When Co_Ba in rhombohedral TiBaO3 is calculated with r²SCAN (remark: this charge state isn't settled), the Co site-projected magnetic moment inside the PAW augmentation sphere, defect charge +2 is 2.18 Bohr magnetons, the Co site-projected magnetic moment inside the PAW augmentation sphere, defect charge 0 is 2.61 Bohr magnetons and the Co site-projected magnetic moment inside the PAW augmentation sphere, defect charge -1 is 2.03 Bohr magnetons.